First-principles data

DFT-r2SCAN gives Co3 Si2 [R-3m] (at the lattice parameters of Co3Ge2) a density of states within about 0.2 eV of the Fermi energy of 0.558 states/eV per atom, a spin polarization near EF of -50.12 % and a largest on-site spin moment of 0.749 μB.
DFT-r2SCAN gives BaZnCd3 [I4mm] a density of states within about 0.2 eV of the Fermi energy of 0.654 states/eV per atom.
rev-vdW-DF2 predicts that Hg1 Ni1 [Pm-3m] (biaxially strained by -2.25% in the (001) plane) has a density of states within about 0.2 eV of the Fermi energy of 0.624 states/eV per atom, a mean Fermi velocity ⟨vF⟩ of 5.239 10⁵ m/s, an E(ε) − E(0) of 1.695 meV per atom and a half-trace of the in-plane stress tensor (compression negative) of -0.386 GPa.
DFT (LDA) gives Ag1 Au3 Ti2 [P4mm] (at the lattice parameters of Sc2Au3Ag) a density of states within about 0.2 eV of the Fermi energy of 0.838 states/eV per atom, a spin polarization near EF of 15.86 % and a largest on-site spin moment of 0.243 μB.
optB86b-vdW predicts that Pt2CuIn [I4/mmm] has a density of states within about 0.2 eV of the Fermi energy of 0.281 states/eV per atom and a mean Fermi velocity ⟨vF⟩ of 9.533 10⁵ m/s.
DFT-r2SCAN predicts that ordered Ta1.5Nb1.5Ir [R32] (remark: doubtful: the average over energy may be far from the value at the Fermi level itself, and can even change the other way) has a density of states within about 0.2 eV of the Fermi energy of 0.459 states/eV per atom.
DFT-PBEsol gives Al1 B1 In2 Sb4 [Pm] a density of states within about 0.2 eV of the Fermi energy of 0.099 states/eV per atom.
DFT-r2SCAN gives Mo3HfCN3 [P4mm] a density of states within about 0.2 eV of the Fermi energy of 0.590 states/eV per atom.